First-principles data

SevenNet-0 (machine-learned potential) gives K₂MgBr₂I₂ (I4/mmm) a bulk modulus K of 18 GPa. GGA-PBEsol gives Cu3Ni (Pm-3m) a bulk modulus K of 188 GPa. GGA-PBEsol gives Ru3PtAl4 (Pmmm) a bulk modulus K of 218 GPa. PET-OMAD-S (machine-learned potential) gives cotunnite-type calcium dihydride (Pnma) a bulk modulus K of 48 GPa. PET-OMat-S (machine-learned potential) gives Sr₂MnZnO₂S₂ (Cm) a bulk modulus K of 60 GPa. MACE-MPA-0 (machine-learned potential) predicts that Rb₂In₂PbSn (P4mm) has a bulk modulus K of 13 GPa. PET-OMAD-S (machine-learned potential) predicts that scandium(III) phosphate (P2₁/c) has a bulk modulus K of 213 GPa. MACE-MPA-0 (machine-learned potential) predicts that LaPdGeP (P4/nmm) has a bulk modulus K of 80 GPa. DFT-LDA predicts that InAl4P3As2 (I-4m2) has a bulk modulus K of 79 GPa. GGA-PBEsol gives FeCoSi₄ (I422) a bulk modulus K of 198 GPa. GGA-PBEsol gives ScLaO₃ (C2/c) a bulk modulus K of 156 GPa. GGA-PBEsol predicts that LiCdAlS₃ (Cm) has a bulk modulus K of 49 GPa. GGA-PBEsol predicts that SrCaLa₂Au (P4/mmm) has a bulk modulus K of 33 GPa. GGA-PBEsol predicts that Fe₅MoGe₂ (P-4m2) has a bulk modulus K of 204 GPa. PET-MAD-S 1.6 (machine-learned potential) predicts that LaZnAs (P6₃/mmc) has a bulk modulus K of 69 GPa. GGA-PBEsol gives Be₂Zn₃S₃Se₂ (R3m) a bulk modulus K of 78 GPa.